Simulation summary

At the LAK on r2SCAN geometries level, an O atom (bonded to 1 In, 2 Ga and 1 Zn; 2.90 Å from the defect) at interstitial H (charge -1; as H on metal; nearest metals Ga at 1.5 Å, Ga at 2.6 Å, Ga at 2.8 Å, Ga at 3.4 Å and Zn at 3.4 Å) in non-crystalline In–Ga–Zn oxide with [In]:[Ga]:[Zn] = 1:2:1 (remark: such values missed their lab check; a learned potential made the glass; usually not the lowest form at this charge; includes a lasting rearrangement of the glass) shows a quadrupole coupling C_Q of ¹⁷O of 2.76 MHz.
At the DFT (r2SCAN) level, an O atom (bonded to 3 Ga and 1 Zn; 3.48 Å from the defect) at interstitial H (charge -1; as a hydroxyl; nearest metals Ga at 2.5 Å, Ga at 2.6 Å, Zn at 2.6 Å, Zn at 2.9 Å and Zn at 3.4 Å) in amorphous Ga-Zn mixed oxide with a molar Ga-to-Zn ratio of 1:1 (remark: such values missed their lab check; a learned potential made the glass; metals trap two of the electrons; includes a lasting rearrangement of the glass; the sign means little, as η is near 1) shows a quadrupole coupling C_Q of ¹⁷O of -3.46 MHz and a field-gradient asymmetry η of 0.93.
At the LAK on r2SCAN geometries level, an O atom (bonded to 1 Ga and 2 Zn; to 1 Ga and 3 Zn without the defect; 3.60 Å from the defect) at interstitial H (charge -1; as a hydroxyl; nearest metals Zn at 2.2 Å, Zn at 2.4 Å, Zn at 2.5 Å, Zn at 2.6 Å and Zn at 2.7 Å) in amorphous Ga-Zn mixed oxide with a molar Ga-to-Zn ratio of 1:2 (remark: such values missed their lab check; a learned potential made the glass; metals trap two of the electrons, and in HSE06 such forms are almost never as stable as charge +1; includes a lasting rearrangement of the glass) shows a quadrupole coupling C_Q of ¹⁷O of 4.21 MHz.
According to HSE06 on r2SCAN geometries, an O atom (bonded to 3 Ga at 1.86 to 1.95 Å) in amorphous Ga-Zn mixed oxide with a molar Ga-to-Zn ratio of 5:1 (melt-quench model no. 7, without defects) (remark: such values missed their lab check; a learned potential made the glass) has a quadrupole coupling C_Q of ¹⁷O of 6.49 MHz.
According to DFT (r2SCAN), an O atom (bonded to 3 In at 2.05 to 2.28 Å) in amorphous In-Ga-Zn oxide (In:Ga:Zn = 3:1:1) (defect-free, quenched sample 5) (remark: such values missed their lab check; a learned potential made the glass) has a quadrupole coupling C_Q of ¹⁷O of 3.38 MHz and a field-gradient asymmetry η of 0.81.
At the LAK on r2SCAN geometries level, an O atom (neighbours Ga at 1.82 Å (which has 3 O), Ga at 1.89 Å (5 O), In at 2.10 Å (6 O); 2.7 Å from the defect) at an O vacancy (charge 0; the missing O was bonded to 3 Ga; nearest metals Ga at 1.4 Å, Ga at 1.6 Å, Ga at 2.3 Å, In at 3.2 Å and In at 3.7 Å) in amorphous In-Ga mixed oxide with a molar In-to-Ga ratio of 1:2 (remark: such values missed their lab check; a learned potential made the glass; includes a lasting rearrangement of the glass) shows a quadrupole coupling C_Q of ¹⁷O of 4.24 MHz and a field-gradient asymmetry η of 0.65.
According to DFT (r2SCAN), an O atom (bonded to 2 In, 1 Ga and 1 Zn; 3.23 Å from the defect) at interstitial H (charge -1; as H on metal; nearest metals In at 1.8 Å, In at 1.9 Å, Zn at 2.8 Å, Ga at 2.9 Å and Zn at 3.2 Å) in non-crystalline In–Ga–Zn oxide with [In]:[Ga]:[Zn] = 5:1:3 (remark: such values missed their lab check; a learned potential made the glass; usually not the lowest form at this charge) has a quadrupole coupling C_Q of ¹⁷O of 2.34 MHz and a field-gradient asymmetry η of 0.26.
At the DFT (r2SCAN) level, an O atom (bonded to 1 In, 1 Ga and 1 Zn at 1.82 to 2.08 Å) in non-crystalline In–Ga–Zn oxide with [In]:[Ga]:[Zn] = 4:1:1 (melt-quench model no. 5, without defects) (remark: such values missed their lab check; a learned potential made the glass) shows a quadrupole coupling C_Q of ¹⁷O of 4.26 MHz and a field-gradient asymmetry η of 0.87.
According to DFT (r2SCAN), an O atom (bonded to 1 Ga and 3 Zn; 2.81 Å from the defect) at an O vacancy holding one H (charge +1; as H on metal; the missing O was bonded to 1 Ga and 2 Zn; nearest metals Ga at 1.7 Å, Zn at 1.9 Å, Zn at 2.1 Å, Ga at 3.2 Å and Zn at 3.2 Å) in amorphous Ga-Zn mixed oxide with a molar Ga-to-Zn ratio of 1:5 (remark: such values missed their lab check; a learned potential made the glass) has a quadrupole coupling C_Q of ¹⁷O of -3.02 MHz and a field-gradient asymmetry η of 0.43.
According to HSE06 on r2SCAN geometries, an O atom (bonded to 2 Ga; 1.65 Å from the defect) at interstitial H (charge +1; as a hydroxyl; nearest metals Zn at 2.3 Å, Ga at 2.4 Å, Zn at 2.5 Å, Ga at 2.7 Å and Ga at 3.2 Å) in amorphous Ga-Zn oxide (Ga:Zn = 2:1) (remark: such values missed their lab check; a learned potential made the glass; includes a lasting rearrangement of the glass) has a quadrupole coupling C_Q of ¹⁷O of -4.41 MHz.
According to DFT (r2SCAN), an O atom (bonded to 1 In and 3 Zn at 1.96 to 2.16 Å) in amorphous In-Zn mixed oxide with a molar In-to-Zn ratio of 1:5 (melt-quench model no. 4, without defects) (remark: such values missed their lab check; a learned potential made the glass) has a quadrupole coupling C_Q of ¹⁷O of -3.23 MHz and a field-gradient asymmetry η of 0.13.
According to DFT (r2SCAN), an O atom (bonded to 3 Ga; 1.69 Å from the defect) at interstitial H (charge -1; as a hydroxyl; nearest metals Ga at 2.4 Å, Ga at 2.5 Å, Ga at 2.7 Å, Ga at 2.7 Å and Ga at 2.8 Å) in amorphous Ga2O3 (remark: such values missed their lab check; a learned potential made the glass; metals trap two of the electrons) has a quadrupole coupling C_Q of ¹⁷O of 3.85 MHz and a field-gradient asymmetry η of 0.43.
At the HSE06 on r2SCAN geometries level, an O atom (bonded to 3 In and 1 Zn; to 2 In and 1 Zn without the defect; 3.54 Å from the defect) at an O vacancy holding one H (charge -1; as H on metal; the missing O was bonded to 1 In and 3 Zn; nearest metals Zn at 2.2 Å, Zn at 2.2 Å, Zn at 2.2 Å, In at 2.3 Å and Zn at 2.7 Å) in amorphous In-Zn oxide (In:Zn = 1:1) (remark: such values missed their lab check; a learned potential made the glass; it may ionize in a larger cell; metals trap two of the electrons, and in HSE06 such forms are almost never as stable as charge +1) shows a quadrupole coupling C_Q of ¹⁷O of 2.76 MHz.
According to HSE06 on r2SCAN geometries, an O atom (bonded to 2 In and 2 Zn; 3.80 Å from the defect) at interstitial H (charge -1; as a hydroxyl; nearest metals Zn at 2.2 Å, Zn at 2.4 Å, Zn at 2.5 Å, In at 2.7 Å and In at 2.7 Å) in amorphous In-Zn mixed oxide with a molar In-to-Zn ratio of 1:2 (remark: such values missed their lab check; a learned potential made the glass; metals trap two of the electrons, and in HSE06 such forms are almost never as stable as charge +1; includes a lasting rearrangement of the glass) has a quadrupole coupling C_Q of ¹⁷O of 1.48 MHz.
At the DFT (r2SCAN) level, an O atom (neighbours Ga at 1.88 Å (which has 4 O), In at 2.04 Å (4 O), In at 2.18 Å (5 O); 2.31 Å from the defect) at an O vacancy holding one H (charge +1; as H on metal; the missing O was bonded to 3 In and 1 Ga; nearest metals In at 2.0 Å, In at 2.1 Å, Ga at 2.4 Å, In at 2.6 Å and In at 3.8 Å) in amorphous In-Ga mixed oxide with a molar In-to-Ga ratio of 1:1 (remark: such values missed their lab check; a learned potential made the glass) shows a quadrupole coupling C_Q of ¹⁷O of 6.40 MHz and a field-gradient asymmetry η of 0.09.
At the LAK on r2SCAN geometries level, an O atom (bonded to 4 Zn; to 1 Ga and 3 Zn without the defect; 3.79 Å from the defect) at interstitial H (charge +1; as a hydroxyl; nearest metals Zn at 2.5 Å, Zn at 2.6 Å, In at 2.8 Å, In at 2.8 Å and In at 3.2 Å) in non-crystalline In–Ga–Zn oxide with [In]:[Ga]:[Zn] = 2:1:2 (remark: such values missed their lab check; a learned potential made the glass; includes a lasting rearrangement of the glass) shows a quadrupole coupling C_Q of ¹⁷O of 1.77 MHz.